First-principles data

formula, case, method, remark, shortest bond between an Ru atom of the adsorbate and an Ru atom of the surface [angstrom], "d_min(C–Ru), adsorbate C to surface Ru [angstrom]", longest C–C bond in the adsorbed species [angstrom], longest Ru–C bond in the adsorbed species [angstrom], Ru–H bond length in the adsorbate [angstrom]
Ru(cymene)(chd) adsorbed on Ru(10-15) precovered with 11.8 H per nm², "1.69 nm² cell, chd: 1,3-cyclohexadiene, cymene: p-cymene", rev-vdW-DF2, "an adsorbate's ring lies on the surface, and has nearly left its metal; an adsorbed state may be short-lived; it may split as it lands", 2.51, 2.13, 1.55, 2.37, 1.97